DFT results

1. YbPdCu4 (F-43m), Ca substituting for Yb, 1 in 4: r2SCAN meta-GGA (remark: doubtful) substitutional energy 0.5 eV
2. orthorhombic Ba2SiO4 (Pnma), Sb substituting for Si, 1 in 4: r2SCAN+D4 (remark: doubtful: it includes the strain energy of another functional's geometry) substitutional energy 6.9 eV
3. BaIn2Ir4Sn4 (I-42m), As substituting for Sn, 1 in 12: MS1 (remark: doubtful: it includes the strain energy of another functional's geometry) substitutional energy 0.0 eV
4. MgY2HfO6 (R3), O-site S (S_O) (site 1 of 2), 1 out of 24: r2SCAN+D3(BJ) substitutional energy 4.1 eV
5. Ba2MgRuO6 (Fm-3m), Ru-site Mn (Mn_Ru), 1 out of 4: r2SCAN+rVV10 (remark: not the ground state) substitutional energy -0.8 eV
6. Mg3Rh2PdIn3 (P-62m), Rh-site Cu (Cu_Rh), 1 out of 6: PET-OMat-S (machine-learned potential) substitutional energy 1.0 eV
7. Sr2PtZn7 (C222), Zn-site Au (Au_Zn) (site 4 of 5), 1 out of 21: r2SCAN meta-GGA (remark: doubtful) substitutional energy -0.9 eV
8. SrLa2SnO6 (P2_1/c), Sn-site Nb (Nb_Sn), 1 out of 4: r2SCAN+rVV10 (remark: doubtful: it includes the strain energy of another functional's geometry) substitutional energy -2.8 eV
9. Ag2CoAlF7 (Imma), O substituting for F (next to 2 Co), 1 in 28: HSE06 hybrid DFT (remark: doubtful: two programs disagree under PBEsol) substitutional energy 2.8 eV
10. In2Ga4AlSb7 (Imm2), Sb-site Te (Te_Sb) (next to 1 Ga and 3 In), 1 out of 14: DFT (PBEsol) (remark: doubtful: it includes the strain energy of another functional's geometry) substitutional energy 0.0 eV
11. ordered TiIn0.5Ga0.5 (P4/mmm), Ti-site Hf (Hf_Ti), 1 out of 16: HSE06 hybrid DFT (remark: doubtful: it includes the strain energy of another functional's geometry) substitutional energy 0.1 eV
12. Ta2NbN3 (P-6), Ta-site Bi (Bi_Ta) (3-fold site), 1 out of 12: DFT (PBEsol) (remark: doubtful: two programs disagree under PBEsol) substitutional energy 5.2 eV
13. Cu3Au-type PtCu3, Cu-site Hf (Hf_Cu), 1 out of 24: DFT (PBEsol) substitutional energy -1.9 eV
14. LiLa2CuO2S2 (P-4m2), Cu-site Cd (Cd_Cu), 1 out of 4: HSE06 hybrid DFT (remark: doubtful: it includes the strain energy of another functional's geometry) substitutional energy 2.1 eV
15. KCu4S3 (P4/mmm), K-site Ba (Ba_K), 1 out of 4: r2SCAN meta-GGA substitutional energy -2.1 eV
16. ScMnNi4 (F-43m), Ni-site Li (Li_Ni), 1 out of 16: MACE-MPA-0 (machine-learned potential) substitutional energy 0.7 eV
17. Ca2RuZn3 (R-3m), Ca-site Zr (Zr_Ca), 1 out of 8: optB86b-vdW (remark: doubtful: it includes the strain energy of another functional's geometry) substitutional energy 0.1 eV
18. NaAgIn2Te4 (I-42m), In-site Ge (Ge_In), 1 out of 8: DFT (PBEsol) substitutional energy 1.1 eV
19. In6GaAs7 (P1), As-site Te (Te_As) (site 3 of 4), 1 out of 14: N12 (remark: doubtful) substitutional energy 0.3 eV
20. gamma-Ti3O5 (C2/c), Be substituting for O (site 1 of 3), 1 in 20: DFT (PBEsol) substitutional energy 5.7 eV
21. 3R-YCuO2, Y-site Ta (Ta_Y), 1 out of 7: DFT (PBEsol) (remark: doubtful) substitutional energy 4.8 eV
22. CaZnO2 (P3_121), Zn-site Ga (Ga_Zn), 1 out of 9: SevenNet-0+D3(BJ) (machine-learned potential) substitutional energy -0.6 eV
23. wurtzite AlN (P63mc), Ir substituting for Al, 1 in 24: DFT-LDA (remark: doubtful: it includes the strain energy of another functional's geometry) substitutional energy 7.8 eV
24. CrIr3 (Pm-3m), Cr-site Ti (Ti_Cr), 1 out of 8: r2SCAN meta-GGA substitutional energy -1.8 eV
25. Ti3VO8 (P2/m), O-site S (S_O) (site 4 of 4), 1 out of 32: HSE06 hybrid DFT substitutional energy 4.3 eV
26. La2Mn3RhP4 (P-4m2), Cu substituting for Mn (site 3 of 3), 1 in 9: WC (remark: doubtful: it includes the strain energy of another functional's geometry) substitutional energy 2.8 eV
27. Ca2VIr3 (P6_3/mmc), vanadium-site Mo (Mo_V), 1 out of 6: HSE06 hybrid DFT (remark: doubtful: it includes the strain energy of another functional's geometry) substitutional energy 0.6 eV
28. alpha-V2O5 (Pmmn), Na substituting for V, 1 in 8: HSE06 hybrid DFT (remark: doubtful: it includes the strain energy of another functional's geometry) substitutional energy 6.7 eV
29. δ-Al3Ni2 (P-3m1), Al-site Cr (Cr_Al) (6-fold site), 1 out of 18: DFT (PBEsol) substitutional energy 2.4 eV
30. GST124 (R3m), Sb-site In (In_Sb) (site 2 of 2), 1 out of 8: rVV10 substitutional energy -0.4 eV
31. quadruple perovskite SrFe4Cu3O12 (Im-3), Cu-site Ag (Ag_Cu), 1 out of 6: r2SCAN meta-GGA (remark: doubtful) substitutional energy 1.5 eV
32. D019 MoIr3, Ir-site Pt (Pt_Ir), 1 out of 18: OFR2 (remark: doubtful: it includes the strain energy of another functional's geometry) substitutional energy 0.3 eV